We ran GGA-PBEsol on vacancy-ordered double perovskite Rb2SnBr6 and found that its computed minimum direct band gap is 1.107 eV. We ran PET-OMat-S (machine-learned potential) on Mn3ZnCo2Ga2N2 (Fmmm) and found that its G_Hill is 41.51 GPa, its modulus of elasticity (Hill average) is 111.3 GPa and its maximum phonon frequency at Γ (simulation cell) is 643.5 1/cm. In experiments on AlP (F-43m), the band gap is 2.45 eV (300 K, indirect). We ran DFT-LDA on zinc-blende AlP (F-43m) and found that its computed bandgap energy is 1.5 eV. When the (001) surface of InI (Cmcm) (9.4 Å film) is calculated with HSE06 hybrid DFT, the conduction band minimum below the vacuum level is 3.3 eV. When a two-dimensional (2D) nanosheet of Ga2SeS (P3m1) (thickness of 3 layers) is calculated with PBE+D3(BJ), the cleaving energy is 0.3 J/m². When Rb_Ba in BaMg2P2 (P-3m1) (11.1% Rb doping) is calculated with MS2, the computed maximum gap around the Fermi energy is 1.504 eV and the computed energy gap between occupied and unoccupied states is 0.000 eV. We ran GGA-PBEsol on a neutral Br interstitial in matlockite-type BaFBr (P4/nmm) (24-atom cell) (remark: doubtful) and found that its total magnetization of the cell is 0.333 μ_B and its maximum local spin moment is 0.111 μ_B. When the HfZrO4(100) surface (I-4m2) (4.0 Å slab) is calculated with vdW-DF-C09, the conduction band minimum below the vacuum level is 2.9 eV. When the α-NaVO3(001) surface (8.4 Å slab) is calculated with DFT-LDA (remark: doubtful: it includes the strain energy of another functional's geometry), the surface energy is 0.5 J/m². When the NbP(110) surface (I4_1md) (5.9 Å slab) is calculated with r2SCAN meta-GGA (remark: doubtful: it includes the strain energy of another functional's geometry), the surface energy is 2.2 J/m². When Ga_Ge (4-fold site) in Sn3Ge3N8 (Imm2) (substitution level 1/6) is calculated with GGA-PBEsol (remark: doubtful), the substitution energy is 0.3 eV. When P_S (next to 1 Mo and 2 Re) in MoReS2Te2 (Imm2) (25% P doping) is calculated with GGA-PBE, the DOS near EF (about ±0.4 eV) is 0.531 states/eV per atom. When a two-dimensional (2D) nanosheet of ZrMo2O8 (P-3m1) (thickness of 2 layers) is calculated with HSE06@PBE, the computed bandgap energy is 5.0 eV. When MgZnO2 (P3m1) is calculated with PBEsol+D3 (remark: doubtful: it includes the strain energy of another functional's geometry), the formation energy from the elements is -2.2 eV per atom. We ran DFT-LDA on Y2ScInN4 (R-3m) (remark: without LO-TO splitting) and found that its maximum zone-center phonon frequency (no LO-TO splitting) is 594 1/cm. We ran DFT-LDA on MgY2NiAg (Cmmm) and found that its formation energy from the elements is -0.4 eV per atom.